When ordered Mg0.5Zn0.5O (No. 115) is calculated with PBE, the CBM effective mass is 0.24 mₑ.

We ran LDA on WTa (No. 129) (2:2 superlattice) and found that its density of states within about 0.4 eV of the Fermi energy is 0.589 states/eV per atom.